DFT results

r2SCAN meta-GGA gives SrCu3P2 (C2/m) a reflectance (450 nm) of 44 %, a reflectance (550 nm) of 44 %, a reflectance (633 nm) of 40 % and a reflectance (650 nm) of 40 %. r2SCAN meta-GGA predicts that ZnAgCa₂ (No. 11) has a reflectance (450 nm) of 65 %, a reflectance (550 nm) of 72 %, a reflectance (633 nm) of 70 % and a reflectance (650 nm) of 71 %. r2SCAN+rVV10 predicts that Sr₁₀As₄O₃ (No. 139) has a reflectance (450 nm) of 26 %, a reflectance (550 nm) of 16 %, a reflectance (633 nm) of 9 % and a reflectance (650 nm) of 8 %. r2SCAN+rVV10 predicts that Bi₄In₂SrBa₂ (No. 12) has a reflectance (450 nm) of 49 %, a reflectance (550 nm) of 42 %, a reflectance (633 nm) of 41 % and a reflectance (650 nm) of 41 %. r2SCAN meta-GGA predicts that RhNi₂Sb₆ (No. 162) has a reflectance (450 nm) of 66 %, a reflectance (550 nm) of 67 %, a reflectance (633 nm) of 64 % and a reflectance (650 nm) of 63 %. r2SCAN meta-GGA predicts that Ga₂ZnNi₄La (No. 166) has a reflectance (450 nm) of 51 %, a reflectance (550 nm) of 60 %, a reflectance (633 nm) of 63 % and a reflectance (650 nm) of 63 %. r2SCAN meta-GGA gives ordered Zr₀.₅Ti₀.₅Ni (No. 11) a reflectance (450 nm) of 52 %, a reflectance (550 nm) of 54 %, a reflectance (633 nm) of 55 % and a reflectance (650 nm) of 55 %. r2SCAN meta-GGA predicts that In₄La₃Ca (No. 123) has a reflectance (450 nm) of 57 %, a reflectance (550 nm) of 61 %, a reflectance (633 nm) of 62 % and a reflectance (650 nm) of 61 %.